Calculated properties

The Ru solute atom at the (100) surface of Cu (space group Fm-3m, cubic) ((9 -1 1) vicinal without reconstruction, Ru adatoms on 11.4 Å wide terraces separated by steps running along [011], Ru–Ru spacing 7.6 Å parallel to the steps) was studied in PBEsol, where its atomic magnetic moment of ruthenium equals 1.6 Bohr magnetons. Within RPBE on rescaled PBEsol geometries, the Ru solute atom at the (110) surface of Mo (space group Im-3m, cubic) ((5 4 -1) vicinal slab, no reconstruction, steps ∥ [1-11], terraces 11.5 Å across, 1 Ru/8.1 Å of step, Ru-for-Mo substitution in the surface layer at the step foot) is found to have an atomic magnetic moment of ruthenium of 0.0 Bohr magnetons.